DFT results

Compound, Symmetry, Method, ΔH_f [eV atom⁻¹]
SrTa4O11, P6322, r²SCAN+rVV10, -3.26
rhombohedral PbAuNa4Sb, R3m, DFT-PBE, -0.33